- Be5Hf [P6/mmm], r2SCAN-optimized geometry: r2SCAN with spin–orbit coupling ρ₀λ product along a (constant mean free path approximation) 17.2 ×10⁻¹⁶ Ω m², resistivity–mean free path product for transport along c, constant-λ approximation 21.9 ×10⁻¹⁶ Ω m², ρ·λ (constant-MFP model, with ρ taken as 3/Tr σ) 18.5 ×10⁻¹⁶ Ω m²